DFT results

DFT-HSE06 gives the niobium-strontium pair (Nb_Zr–Sr_Zr) in baddeleyite (ZrO2) (charge 0, spin 1/2, about C1 symmetry, nucleus: Nb with 7 O at 1.83 to 2.30 Å, part of the defect, 3.92 Å from the atom with the most spin) (remark: not checked against measurements; this charge is never the stable one; the sign means little, as η is near 1) a quadrupole coupling eQVzz/h of ⁹³Nb of 85.1 MHz and a field-gradient asymmetry η of 0.96. DD-PBE0 on HSE06 geometries gives the niobium-fluorine pair (Nb_Hf–F_i) in monoclinic HfO2 in P2_1/c, no. 14 (charge -2, spin 1, about C1 symmetry, nucleus: Nb with 7 O at 2.07 to 2.33 Å, part of the defect and with the most spin) (remark: not checked against measurements) a quadrupole coupling eQVzz/h of ⁹³Nb of -60.1 MHz.